First-principles data

r2SCAN gives La2MgIr2Al (Ibam) a worst-axis resistivity scaling figure of merit ρ0 × λ of 52.3 ×10⁻¹⁶ Ω m².